{"formula": "amorphous HfO2 with 6.7 OH per nm²", "case": "reaction O-H* + Ru(EtCp)(dmpd) → O-Ru(dmpd)* + EtCpH (Ru(EtCp)(dmpd) = (2,4-dimethylpentadienyl)(ethylcyclopentadienyl)ruthenium), 1.19 nm² cell", "xc": "rev-vdW-DF2//r²SCAN+rVV10", "remark": "not checked against measurements; one patch of a glass that a learned potential made", "reaction energy to the adsorbed products, relative to the separated reactants [eV]": 0.13, "reaction energy between isolated reactants and isolated products [eV]": 0.83, "energy required to desorb the gaseous product [eV]": 0.70}
{"formula": "CH3F on unpassivated, bare Rh(111)", "case": "molecular adsorption, coverage 1.01 nm⁻²", "xc": "r²SCAN+rVV10", "remark": "this method missed its lab check", "adsorption energy, negative when adsorption is favourable [eV]": -0.38}
{"formula": "monoclinic ZrO2", "sg": "P21/c", "case": "substitutional Ir impurity at the Zr site", "xc": "DD-RSH-CAM", "remark": "the carriers may be the host's own; a charge may not be stable; a further charge may be stable", "max. stable charge state q [e]": 3}
{"formula": "B2H6 adsorbed on bare bixbyite Y2O3(111)", "case": "coverage 0.52 per nm², reacted: split into BH4 (on Y) and BH2 (on O), 2 B-H bonds opened", "xc": "HSE06-D3//r²SCAN+rVV10", "remark": "not checked against measurements; other products may be lower", "reactive adsorption energy from the gas (negative if exothermic) [eV]": -2.92}
{"formula": "layered hexagonal (held flat) Al0.75Sc0.25N with Y on 16.7% of the cation sites", "case": "clamped to the wurtzite phase's (0001) plane at +2% biaxial strain, one quasi-random Al28Sc12Y8N48 cell", "xc": "HSE06 on r²SCAN+rVV10 geometries", "remark": "not checked against measurements", "energy above the wurtzite film [meV per formula unit]": 136.7}
{"formula": "B-Ta2O5", "sg": "C2/c", "case": "Cu on Ta's site, in the growth that favours it most, with chemical potentials relative to the elements of -0.47 eV for Cu and -8.07 eV for Ta", "xc": "r²SCAN with HSE06 band edges", "remark": "not checked against measurements", "formation energy at the VBM for charge state -2 [eV]": 7.35, "formation energy at the VBM for charge state -3 [eV]": 9.65, "formation energy at the VBM for charge state -4 [eV]": 13.62, "E_form (EF at midgap) [eV]": 2.54}
{"formula": "Al(CH3)Br on the Al-terminated (110) surface of Al3Ti", "xc": "rev-vdW-DF2", "remark": "this method missed its lab check", "formation energy relative to Al(s), HBr(g), CH4(g) and H2(g) [eV]": -1.72}
{"formula": "TiN (100) surface, bare before adsorption, with 2.8 × 10¹⁴ F atoms/cm² adsorbed", "case": "reaction F(g) → F(surface), 0.71 nm² surface cell", "xc": "rev-vdW-DF2//r²SCAN+rVV10", "remark": "not checked against measurements", "mean differential reaction energy over the range from zero to this coverage [eV]": -5.46}